Simulation summary

Task: estimate the r2SCAN+rVV10 result for the etch step H(g) → H (on the site's own Ge), with the surface's Ge-Ge parted (the first reaction of H• near the Ge-Ge chain bond of (*Ge)(*GeH)2GeH) on H-covered Ge(110) with one adatom bound to each topmost Ge (computational cell spanning 1.36 nm² in the surface plane) (remark: its k-points omit Γ, so the gap may be too wide).
Answer: theoretical band gap of the thin slab before the reaction step, including surface states 2.13 eV and theoretical HOMO–LUMO gap of the thin slab with the reaction products adsorbed, including surface states 0.83 eV

Task: estimate the G0W0@r2SCAN + r2SCAN relaxation energies result for the point defect Cl_As in ordered In₀.₂₅Al₀.₇₅As (P4̄3m) (atomically ordered alloy) (remark: not converged with the cell's size; not checked against measurements).
Answer: E(0/2+) - E_VBM 1.27 eV

Q: What does harmonic transition-state theory on optB88-vdW//rev-vdW-DF2 give for the elementary step Ir(acac)(CO)₂(ads) → Ir(CO)₂(ads) + acac(ads) on CO-precovered Ir(111) (5.6 CO/nm²) (1.61 nm² cell, acac: acetylacetonate) (remark: the same calculation in rev-vdW-DF2 missed its lab check on clean surfaces' barriers; DFT didn't follow the whole path; may be too fast, as any rise to the separated fragments isn't counted)?
A: The base-10 logarithm of the forward reaction rate constant in s⁻¹ at 200 °C is 2.6, the base-10 logarithm of the forward reaction rate constant in s⁻¹ at 300 °C is 4.4, the base-10 logarithm of the forward reaction rate constant in s⁻¹ at 400 °C is 5.7 and the log₁₀ of the reaction probability per gas-surface collision at 300 °C, without blocking by the layer is 0.0.

Task: estimate the optB88-vdW//rev-vdW-DF2 result for Si2Cl6 adsorbed on Co/Si-terminated CoSi(100) precovered with 20.5 Co per nm² (1.17 nm² cell) (remark: the same calculation in rev-vdW-DF2 missed its lab check on clean surfaces; it may split as it lands).
Answer: adsorption energy ΔE_ads (exothermic negative) -1.01 eV

Task: estimate the r2SCAN result for an O atom (bonded to 2 In and 2 Zn; 2.54 Å from the defect) at an O vacancy holding two H (charge +2; as one H on metal and a hydroxyl; the missing O was bonded to 3 In and 1 Zn; nearest metals In at 2.2 Å, In at 2.4 Å, Zn at 2.5 Å, In at 3.1 Å and In at 3.2 Å) in amorphous In-Ga-Zn oxide (In:Ga:Zn = 1:3:6) (remark: not checked against measurements; a learned potential made the glass; without the cell's charged background, about 0.2 eV higher per unit of positive charge; with the core hole its sign may differ).
Answer: initial-state contribution to the O 1s binding energy shift from the average over O atoms in the defect-free film 0.34 eV and O 1s binding energy shift in the initial-state approximation, relative to the same atom without the defect -0.09 eV

Q: What does ωB97M-V//ωB97X-D3(BJ) give for the silylation channel of the gas-phase MoO₂I₂ + Si₂Cl₆ reaction leading to MoO₂(SiCl₃)I + SiCl₃I (remark: not checked against measurements; a species has a lower, rearranged form)?
A: The 298 K reaction enthalpy is 38.9 kJ mol⁻¹, the ΔG of reaction at 100 °C and 1 bar is 33.0 kJ mol⁻¹, the ΔG of reaction at 200 °C and 1 bar is 31.5 kJ mol⁻¹, the ΔG of reaction at 300 °C and 1 bar is 30.0 kJ mol⁻¹ and the ΔG of reaction at 400 °C and 1 bar is 28.6 kJ mol⁻¹.

Q: What does PBEsol give for the band of the in-plane vibration of H bonded to three Ru (mixed with the up-and-down vibration of H bonded to three Ru; the highest in wavenumber of 3 such; one mode per cell) at the reacting site after the step SiH2Cl* → SiH2* + Cl* (earlier: SiH2Cl2 dissociates at its bond to Cl) on clean Ru(0001) surface (cell covering 1.0 square nanometres) (remark: such values missed their lab check in r2SCAN+rVV10; two H had left the Si atom beforehand, which the equation doesn't show; the product may have lower forms)?
A: The harmonic wavenumber is 947 cm^-1.

Task: estimate the PBE0-D3(BJ)/SMD//B3LYP-D4 result for Si–N bond cleavage in the silicon nitride cluster model Si(NH₂)F₂-N(SiH₃)₂ by HF with H₃PO₄ in aqueous solution (3 more waters included explicitly, 1 mol dm⁻³ etchant with its components already associated, proceeds associatively) (remark: this method missed its lab check; no saddle was found, so a constrained structure stands in for it; in ωB97M-V/SMD it lies below a neighboring minimum, so is no barrier from that side).
Answer: G_rel of the 1st TS (forming Si–F bond, 25 °C, zero at separated reactants) 20.4 kJ mol⁻¹